rock-salt InTe was studied in r2SCAN+rVV10, where its net magnetic moment equals 0.00 μB/atom.
Within DFT (r2SCAN), Cu3Mg2SbO6 (C2/m) is found to have a volume of 11.8 Å³/atom.